First-principles data

TlIn2F7 [Imm2], (010) surface | r2SCAN+rVV10 | surface formation energy 0.62 J/m2